Calculated properties

r²SCAN predicts that one impact of a neutral 15 eV Ar atom on clean Si(100) surface with the p(2×2) buckled-dimer reconstruction (normal incidence, impact parameter 1.79 Å to a topmost Si and 0.84 Å to a second Si 1.4 Å below the top, T = 0 K) (remark: not checked against measurements; one trajectory, not a mean; too near zero to tell its sign) has a reaction energy for initial slab + free projectile → relaxed slab + outgoing species at rest of 0.24 eV. r²SCAN+rVV10 on r²SCAN geometries gives one impact of a neutral 25 eV Kr atom on O/Mo(110) (2×1), θ = 0.5 ML, threefold-hollow adsorption (polar angle 0°, aim 0.1 Å from highest Mo, trajectory clearing an O at 1.1 Å above the top by 1.77 Å and an O at 1.1 Å above the top by 1.78 Å, T_slab = 0 K) (remark: not checked against measurements; one trajectory, not a mean) a reaction energy for initial slab + free projectile → relaxed slab + outgoing species at rest of 0.43 eV.